{"compound": "OH-terminated amorphous SiO2 (4.1 OH nm⁻²)", "system": "tricarbonyl(1,3-cyclohexadiene)ruthenium adsorbed on a full inhibitor layer of bis(dimethylamino)dimethylsilane (bound by SiMe2(NMe2)2 + H* → SiC4H12N* + C2H7N; 2.1 per nm²), less one molecule per cell,, surface cell area 1.45 nm², p = 10 Pa", "method": "transition-state theory on r²SCAN+rVV10", "remark": "not checked against measurements; one patch of a glass that a learned potential made; the reference layer relaxed to a lower form; the slab has a lower form; with estimated vibrations", "log10 of the equilibrium fractional coverage by the intact molecule at 250 °C, ignoring reactions": -8.2}
{"compound": "clean Ru(0001)", "system": "bis(cyclopentadienyl)ruthenium adsorbed on a full inhibitor layer of ethanol (bound by EtOH → C2H5O* + ½ H2; 5.7 per nm²), less one molecule per cell,, surface cell area 1.57 nm², p = 10 Pa", "method": "transition-state theory on optB88-vdW//r²SCAN+rVV10", "remark": "not checked against measurements; with estimated vibrations", "log10 of the equilibrium fractional coverage by the intact molecule at 250 °C, ignoring reactions": -5.9}
{"compound": "amorphous Si3N4 with 4.3 NH2 and 4.3 NH per nm²", "system": "(tert-butyl)phosphine adsorbed, 1.16 nm² cell, gas at 10 Pa", "method": "transition-state theory on ωB97M-V//r²SCAN+rVV10", "remark": "not checked against measurements; one patch of a glass that a learned potential made; the slab has a lower form", "log10 of the equilibrium fractional coverage by the intact molecule at 250 °C, ignoring reactions": -7.3}